DFT results

1. NaCdSb [Pbca], start: HSE06: G₀W₀@HSE06 (with r2SCAN's spin-orbit coupling added) lowest direct HSE06+G0W0 bandgap with SOC 0.28 eV, G0W0+SOC offset of the lowest direct gap above the band gap (HSE06 starting point) 0.00 eV
2. tetragonal V2CaO6 [I4mm, No. 107], start: HSE06: G₀W₀@HSE06 lowest direct HSE06+G0W0 bandgap with SOC 1.57 eV, G0W0+SOC offset of the lowest direct gap above the band gap (HSE06 starting point) 0.00 eV
3. monoclinic LaSeS [P21/c, No. 14], start: HSE06: G₀W₀@HSE06 (with r2SCAN's spin-orbit coupling added) lowest direct HSE06+G0W0 bandgap with SOC 1.99 eV, G0W0+SOC offset of the lowest direct gap above the band gap (HSE06 starting point) 1.33 eV